DFT results

Within r²SCAN, the neutral V_Y defect in Y2B3C2 (Cmmm, orthorhombic) (Y-rich) is found to have a formation energy of 4.38 eV.
Within r²SCAN, the neutral V_B defect in Pt4B (R-3m, rhombohedral) (B-rich) is found to have a formation energy of 1.10 eV.